At the DFT (PBEsol) level, a neutral P vacancy defect (site 1 of 7) in monoclinic In3GaAl3P7 (Cm, no. 8) (42 atoms/cell) (remark: doubtful: the moment doesn't fit the electron count, so bands are partly filled on this k-mesh) shows a calculated energy gap between occupied and unoccupied states of 0.000 eV.